| crystal | space group | functional | result |
|---|---|---|---|
| Al5 Mg3 N12 Sc1 Si3 | P1 | DFT (r2SCAN) | energy of formation -1.51 eV/atom |
| Ca2 N1 Tl1 | Cmcm | DFT (r2SCAN) | resistivity at 300 K of a square wire 8 nm wide in r2SCAN 69.6 μΩ cm |
| Tl4CaI2Br4 | P4/mnc | r²SCAN+rVV10 | calculated least direct gap 2.32 eV |
| IrPtB | Fddd | DFT (r2SCAN) | net moment 0.00 μB/atom |
| Ba1 Cl4 Zn1 | Pnna | r²SCAN+rVV10 | density 3.41 g/cm³; energy above competing phases -4 meV/atom; cohesive energy 3.76 eV/atom |
| C1 Cs1 F1 O3 Sn1 | Cm | hybrid DFT (HSE06) | calculated band gap 4.43 eV |
| Au1 Bi1 Pb1 | I4mm | linear response in PBEsol | electron-phonon coupling λ 1.27 |
| La4PtO5 | P-3m1 | DFT (r2SCAN) | bulk modulus 112 GPa |